free-standing (11-20) La2O3 slab (hexagonal, P-3m1) comprising 8 cation layers, reference cell for hkl: 3.9 × 3.9 × 6.1 Å, adsorbate loading per face: 2 H2O per 41 Å² by PBEsol on r2SCAN+rVV10 geometries (remark: not checked against measurements) -> relative energy vs. bulk hexagonal P-3m1 phase and free H2O at 0 K -14.0 meV per cation